At the DFT (PBEsol) level, bcc nickel shows a magnetic moment of 0.54 Bohr magnetons per atom. As measured, Ni (bcc, Im-3m) has a saturation moment per atom of 0.52 μB (film under 3.5 nm thick on GaAs(001)).

According to rev-vdW-DF2, MoRu3Ni2 (No. 38) has a density of electronic states g(E) within roughly 0.2 eV on either side of the Fermi level of 1.060 states/eV per atom.

At the r2SCAN+rVV10 level, CoI3 (No. 12) (-0.8% uniaxial strain along [010]) (remark: doubtful) shows an effective mass of electrons of 1.26 m₀.

At the HISS+SOC level, C54 titanium digermanide (No. 70) (+2% uniaxial strain along [100]) shows a density of electronic states g(E) within roughly 0.2 eV on either side of the Fermi level of 0.249 states/eV per atom, a strain energy of 4.116 meV atom⁻¹ and an axial stress under uniaxial loading (tensile positive) of 4.278 GPa.

At the PET-OMat-S (machine-learned potential) level, CoSc2O (No. 166) (-1% uniaxial strain along [0001]) shows a V/N of 14.4 A^3/atom.

At the DFT (r2SCAN) level, In6N4PAs (No. 156) (+2% biaxial strain in the (0001) plane) shows an avg. in-plane stress (+ = tension) of 3.138 GPa.

According to DFT (PBEsol), La3SeO3 (No. 148) has a V/N of 21.2 A^3/atom.

According to DFT (PBEsol), sodium aurate (NaAuO2) (No. 63) (remark: doubtful) has a formation enthalpy of -0.70 eV/atom.

At the hybrid DFT (HSE06) level, KInMo2O8 (No. 164) shows a formation enthalpy of -2.02 eV/atom.

According to DFT (r2SCAN), Ca2Co2CuO5 (Amm2) (+1% biaxial strain in the (001) plane) has a cell length a of 3.236 angstrom, a b-axis lattice constant of 3.862 angstrom, a c-axis lattice parameter of 19.09 angstrom, a crystal density of 4.755 g/cm3, a mean nearest-neighbour distance of 2.016 angstrom and a min. Cu–1NN distance of 1.900 angstrom.

According to DFT-LDA, Zr3PtNiAgAl3 (No. 190) (remark: doubtful: it includes the strain energy of another functional's geometry) has a formation enthalpy of -0.68 eV/atom.

At the DFT (PBEsol) level, Cs2NaSmCl6 (Fm-3m) (at 8 GPa) shows a density of electronic states g(E) within roughly 0.2 eV on either side of the Fermi level of 1.053 states/eV per atom, a near-E_F spin polarization of 100 % and a maximum site-projected spin moment of 5.016 Bohr magnetons.

At the r2SCAN+rVV10 level, C16H4F6P2O2 (P-1) (remark: doubtful) shows a hole effective mass (harmonic mean over directions) of 2.402 m₀.

According to HSE06+D3, HgGaCl4 (No. 2) (at 1 GPa) has a longest Ga bond length in the first coordination shell of 2.254 angstrom.

According to CHGNet 0.3.0 (machine-learned potential), Ir5Ni3 (No. 119) (-0.8% biaxial strain in the (001) plane) has a strain energy of 1.007 meV atom⁻¹ and an avg. in-plane stress (+ = tension) of -1.681 GPa.

At the vdW-DF-C09 level, Al7P4As3 (R3m) shows a V/N of 21.9 A^3/atom.